| Formula | Space group | Theory | C44 [GPa] | Polycrystalline Poisson's ratio ν (Hill average) | Longitudinal acoustic velocity (polycrystalline average) [km s⁻¹] | v<sub>t</sub> (polycrystal) [km s⁻¹] | θ<sub>D</sub> from elastic constants [K] |
|---|---|---|---|---|---|---|---|
| CuInGa<sub>4</sub>Te<sub>8</sub> | No. 111 | PET-OMAD-S (machine-learned potential) | 23.70 | 0.258 | 3.177 | 1.815 | 193.4 |